Simulation summary

LiAg3TiSe2S2 (Cmm2)
functional: DFT-r2SCAN
mean distance from S to its 5 nearest neighbours: 2.509 Å

Ca4Sn2Se7S (Pm)
functional: DFT-HSE06
mean distance from S to its 5 nearest neighbours: 2.794 Å
mean distance from Se to its 5 nearest neighbours: 2.950 Å